r²SCAN predicts that Si at the As position (site 1 of 2) in Ga5PAs4 [Cm] (site fraction 1/12) (remark: doubtful) has a substitution energy of 1.58 eV. GGA-PBE predicts that O at the N position (next to 3 Ge and 1 Zn) in ZnGeN2 [R3m] (site fraction 1/14) has a unit-cell parameter a of 3.259 Å, a lattice constant c of 15.92 Å, an average of the 4 shortest interatomic distances from the doping site of 2.120 Å and a volume change per atom of 1.878 %. GGA-PBEsol gives Cd3SSeTe [P3m1] a unit-cell parameter a of 4.324 Å, a lattice constant c of 10.63 Å, a theoretical density of 5.557 g/cm^3, a mean NN distance of 2.602 Å and a minimum nearest-neighbour distance of 2.525 Å. PBE+D3(BJ) predicts that Br at the S position in WMoS2Se2 [P-6m2] (site fraction 1/8) has a substitution energy of 1.89 eV. GGA-PBEsol predicts that Na2CO3 [C2/m] has a mean Na–neighbor distance (6 nearest neighbors) of 2.469 Å. GGA-PBE predicts that the (001) face of face-centered cubic Ni (12.1 Å thick layer) has a work function Φ of 4.94 eV. As measured, it has a work function of 5.22 eV ((001) face). PET-OMat-S (machine-learned potential) predicts that the (010) face of Ga2AlPAs2 [Imm2] (18.0 Å thick layer) has a specific surface energy of 0.56 J/m2. r²SCAN predicts that the (100) face of In5P2Sb3 [Imm2] (4.4 Å thick layer) has a specific surface energy of 0.41 J/m2. HSE06@PBE predicts that the (110) surface of anatase-type ZrO2 [I41/amd] (5.7 Å film) has a theoretical bandgap of 5.80 eV. In the lab, bulk ZrO2 (phase not stated) shows a band gap of 5.8 eV (indirect). r²SCAN predicts that SiGe5N8 [Pm] (remark: doubtful: it includes the strain energy of another functional's geometry) has a heat of formation of -0.35 eV per atom. GGA-PBE predicts that a two-dimensional (2D) nanosheet of WSTe [P-3m1] (5-layer slab) (remark: doubtful) has an electron affinity (EA) of 4.68 eV. GGA-PBE gives delafossite LaCuO2 [R-3m] a heat of formation of -2.31 eV per atom. GGA-PBE predicts that Mg10Al3In [Cm] has a mean In–neighbor distance (10 nearest neighbors) of 3.050 Å and a mean Al–neighbor distance (10 nearest neighbors) of 2.984 Å. GGA-PBE gives Ni at the Al position in Al4As3P [P-43m] (site fraction 1/16) (remark: doubtful: the moment doesn't fit the electron count, so bands are partly filled on this k-mesh) a total magnetization of the cell of 1.888 μ_B and a largest local magnetic moment (spin contribution) of 0.897 μ_B. GGA-PBEsol predicts that W [Im-3m] has a DOS near EF (about ±0.4 eV) of 0.473 states/eV per atom. GGA-PBEsol gives neutral antisite Se on the S sublattice (site 2 of 4) in Mg2Zn3S4Se [Cm] (30-atom simulation cell) a mean radial shift ⟨Δr⟩ of the defect's first neighbours (negative if inward) of 0.092 Å and a largest host-atom relaxation distance of 0.122 Å.